Be₂InN₂Cl (No. 187)
functional: PBEsol
calculated smallest valence-to-conduction band gap at the same k-point: 0.787 eV

SnMgGe₂N₄ (No. 8), ε_biax = -2.4% in the (001) plane
functional: PBE
calculated smallest valence-to-conduction band gap at the same k-point: 1.067 eV

AgP2SbSe6 (C2)
functional: HSE06@PBE
calculated smallest valence-to-conduction band gap at the same k-point: 1.729 eV

Sb₂S₃ (antimony trisulfide), sheet, isotropic in-plane strain of +0.5%
functional: HSE06
calculated smallest valence-to-conduction band gap at the same k-point: 1.361 eV

BiSbI₆, sheet
functional: HSE06
calculated smallest valence-to-conduction band gap at the same k-point: 3.098 eV

YGe2NbO8 (I-4), -1% uniaxial strain along [100]
functional: PBE
calculated smallest valence-to-conduction band gap at the same k-point: 3.006 eV

strontium titanium lead oxide Sr₂TiPbO₆ (No. 123), under an applied pressure of 1.5 GPa
functional: PBE
remark: doubtful
calculated smallest valence-to-conduction band gap at the same k-point: 0.885 eV

Pb₂ZrTiO₆ (PZT 50/50) (No. 99)
functional: HSE06
calculated smallest valence-to-conduction band gap at the same k-point: 3.944 eV

Al₂AsSb (No. 156), uniaxial [11̄00] strain of +1.5%
functional: PBE0
calculated smallest valence-to-conduction band gap at the same k-point: 1.335 eV

gallium aluminum phosphide GaAl₂P₃ (No. 8)
functional: PBE0@PBE
calculated smallest valence-to-conduction band gap at the same k-point: 3.138 eV

barium zirconium hafnium oxide Ba₂ZrHfO₆ (No. 225)
functional: HSE06@PBE
calculated smallest valence-to-conduction band gap at the same k-point: 5.177 eV

InS (indium monosulfide) (No. 160)
functional: PBE+D3(BJ)
calculated smallest valence-to-conduction band gap at the same k-point: 0.725 eV
experiment: InS (β, orthorhombic): smallest direct gap = 2.58 eV